Computed values

gas-phase dissociative ionization e⁻ + Sn(NHMe)4 → Sn(NHMe)3⁺ + NHMe + 2 e⁻ by r2SCAN-D4//ωB97X-D3(BJ) (remark: not checked against measurements) => thermochemical threshold Eth(0 K) 8.78 eV
Ga-doped wurtzite AlN with Ga on 83.3% of cation sites, zero external stress, single Ga₄₀Al₈N₄₈ SQS cell, concerted ferroelectric switching via layered hexagonal geometry by HSE06 on r2SCAN+rVV10 geometries => theoretical bandgap energy (at the transition state) 3.01 eV
dissociation of adsorbed SiO into adsorbed O and Si on Ru(101̄5) by optB88-vdW//rev-vdW-DF2 (remark: not checked against measurements) => ΔE of reaction with adsorbates at infinite separation -0.18 eV
crystalline SiO₂ in the α-cristobalite form, (101) face, with 4.9 F atoms/nm², ligand transfer F* + AlCl2(CH3) → Cl* + AlFCl(CH3), which hands Cl to a top Si atom (originally bonded to 3 O and 1 F), 1.63 nm² surface cell by HSE06-D3(BJ)//r2SCAN+rVV10 (remark: r2SCAN+rVV10 missed its lab check on barriers; a higher saddle may lie on the way) => E(TS) − E(adsorbed state) 0.89 eV, energy of the transition state relative to the isolated reactants 0.20 eV, reverse barrier height referenced to the adsorbed products 0.21 eV, maximum energy climb along the path through desorption, from any state to a later one 0.94 eV